Compound & Symmetry & System & Method & Remark & Result \\
\hline
Ir₅Sn₇ & I4mm, tetragonal & indium incorporated on the tin sublattice (InSn) (site 1 of 3), substituted fraction x = 1/21 & hybrid DFT (HSE06) & - & N(E) within ~0.4 eV of EF 0.301 states/eV per atom \\
Au₆Cu₅ & Immm, orthorhombic & zinc incorporated on the gold sublattice (ZnAu) (next to 5 Au and 6 Cu), substituted fraction x = 1/18 & PET-OMat-S (machine-learned potential) & - & substitution energy -0.2 eV \\
Co2AgCu3 & P3m1 & - & PET-OMat-S (machine-learned potential) & - & bulk modulus B0 142 GPa \\
MgZn₂P₂ & - & (112̄0)-oriented film, ~8 Å thick, indexed on the ordered crystal's axes, outermost Zn replaced by Cu & DFT (PBEsol) & - & work function 4.9 eV \\
TeS₂ & C2, monoclinic & isolated sheet, 1 monolayer & sX-LDA & - & computed electronic band gap 2.2 eV \\
TaPt(101) & P4/mmm, tetragonal & film thickness 4.6 Å & MGGAC & doubtful & N(E) within ~0.2 eV of EF 0.929 states/eV per atom \\
PtNi₃(100) & I4/mmm, tetragonal & film thickness 3.6 Å & PBEsol+SOC & - & work function 5.3 eV \\
LaRhAsO & P4/nmm & neutral La vacancy, 32-atom cell & DFT (r2SCAN) & - & N(E) within ~0.4 eV of EF 0.364 states/eV per atom \\
Sr₂Ru₂As₂N & C2/m, monoclinic & phosphorus incorporated on the arsenic sublattice (PAs), substituted fraction x = 1/8 & DFT (r2SCAN) & - & substitution energy -0.4 eV \\
ordered Ag₂Cd₀.₅Hg₀.₅Br₄ & Amm2, orthorhombic & - & DFT (LDA) & - & computed electronic band gap 1.2 eV \\
Mn5Si3-type Zr5Si3 & P63/mcm & Mn substituting for Si, 1 in 12 & r2SCAN+rVV10 & - & N(E) within ~0.4 eV of EF 0.569 states/eV per atom; spin polarization ratio near the Fermi energy 0.14 %; total spin magnetic moment of the cell 3.58 μB; largest local magnetic moment (spin contribution) 3.643 μB \\
Ta₂PdC & R3̄m, rhombohedral & neutral interstitial nitrogen (Nᵢ), cell size N_atoms = 28 & DFT (r2SCAN) & - & N(E) within ~0.4 eV of EF 0.483 states/eV per atom \\
Rh₃Al₄ & R3̄m, rhombohedral & neutral rhodium-site vacancy (VRh) (11-fold site), cell size N_atoms = 28 & r2SCAN+SOC & - & N(E) within ~0.4 eV of EF 0.351 states/eV per atom \\
Ti3NbS8 & P-3m1 & - & r2SCAN+rVV10 & - & N(E) within ~0.4 eV of EF 0.368 states/eV per atom \\
Ag₃Sn & Pm3̄m, cubic & - & DFT (PBEsol) & doubtful & N(E) within ~0.4 eV of EF 0.283 states/eV per atom \\
rhombohedral Ba₂BiTaO₆ & - & lutetium incorporated on the tantalum sublattice (LuTa), substituted fraction x = 1/4 & r2SCAN+rVV10 & - & substitution energy 2.4 eV \\